Simulation summary

Q: What does SOGGA give for MoTa5C5 (space group P1) (remark: doubtful: it includes the strain energy of another functional's geometry)?
A: The formation energy per atom is -0.60 eV atom⁻¹.

Q: What does r2SCAN+D3(BJ) give for a 2D slab of SnTiS3Se (space group Cm) (1 layer)?
A: The formation energy per atom is -0.89 eV atom⁻¹.

Q: What does GGA-PBEsol give for AgGaSTe (space group I212121)?
A: The formation energy per atom is -0.34 eV atom⁻¹.

Task: estimate the HSE result for Ca2IrPtSn4 (space group Amm2).
Answer: formation energy per atom -0.72 eV atom⁻¹

Q: What does PET-OMat-S (machine-learned potential) give for Pt4HfS4Se6 (space group C2/m) (remark: doubtful: it includes the strain energy of another functional's geometry)?
A: The formation energy per atom is -0.60 eV atom⁻¹.

Task: estimate the GGA-PBEsol result for AuHfN (space group Pmmn).
Answer: formation energy per atom -1.15 eV atom⁻¹

Task: estimate the HSE result for GaV4MgC2 (space group P-6m2) (remark: doubtful: it includes the strain energy of another functional's geometry).
Answer: formation energy per atom -0.49 eV atom⁻¹

Task: estimate the HSE result for NbCa2N3 (space group Cmc2_1).
Answer: formation energy per atom -1.25 eV atom⁻¹

Task: estimate the r2SCAN+SOC result for Hf2CBi (space group P6_3/mmc) (remark: doubtful: it includes the strain energy of another functional's geometry).
Answer: formation energy per atom -0.67 eV atom⁻¹

Task: estimate the MACE-MPA-0 (machine-learned potential) result for Al2PAs (space group I-42d).
Answer: formation energy per atom -0.56 eV atom⁻¹

Q: What does MACE-MPA-0 (machine-learned potential) give for Ni2PdPt2Fe2 (space group C2/m)?
A: The formation energy per atom is -0.12 eV atom⁻¹.

Q: What does r2SCAN+SOC give for Al3Ga4Ba (space group P4/mmm)?
A: The formation energy per atom is -0.26 eV atom⁻¹.

Task: estimate the r2SCAN+D3(BJ) result for a sheet of ZrS2I2 (space group C2/m) (1 layer).
Answer: formation energy per atom -1.25 eV atom⁻¹

Task: estimate the r²SCAN result for Sb4TeSe3Br4 (space group P3m1) (remark: doubtful: it includes the strain energy of another functional's geometry).
Answer: formation energy per atom -0.50 eV atom⁻¹

Q: What does HSE give for GaGeO3 (space group P-31m) (remark: doubtful: it includes the strain energy of another functional's geometry)?
A: The formation energy per atom is -1.75 eV atom⁻¹.

Q: What does DFT-LDA give for ReMo2WB8 (space group Pm) (remark: doubtful: it includes the strain energy of another functional's geometry)?
A: The formation energy per atom is -0.39 eV atom⁻¹.

Q: What does HSE give for NiVSi (space group Pnma) (remark: doubtful: it includes the strain energy of another functional's geometry)?
A: The formation energy per atom is -0.62 eV atom⁻¹.

Task: estimate the PET-OMat-S (machine-learned potential) result for Zn4Cd2SSe5 (space group Cm).
Answer: formation energy per atom -0.68 eV atom⁻¹

Task: estimate the GGA-PBEsol result for Pt5Ti3 (space group P4/mmm).
Answer: formation energy per atom -0.90 eV atom⁻¹

Task: estimate the vdW-DF3-opt1 result for HgCd2MgSe4 (space group I-42m) (remark: doubtful: it includes the strain energy of another functional's geometry).
Answer: formation energy per atom -0.66 eV atom⁻¹

Q: What does r2SCAN+D3(BJ)-ATM+SOC give for Sn2S3Te (space group C2/m) (remark: doubtful: it includes the strain energy of another functional's geometry)?
A: The formation energy per atom is -0.44 eV atom⁻¹.

Task: estimate the r2SCAN+SOC result for SrPo (space group Fm-3m).
Answer: formation energy per atom -1.66 eV atom⁻¹

Task: estimate the MACE-MPA-0 (machine-learned potential) result for Cu2PtCo (space group P4mm).
Answer: formation energy per atom -0.01 eV atom⁻¹

Q: What does PBEsol+D3(BJ) give for keatite (SiO2) (space group P43212) (remark: doubtful: it includes the strain energy of another functional's geometry)?
A: The formation energy per atom is -2.76 eV atom⁻¹.
Experimentally, SiO2 (low-temperature quartz, P3121) has a formation enthalpy of -911.5 kJ/mol (298 K).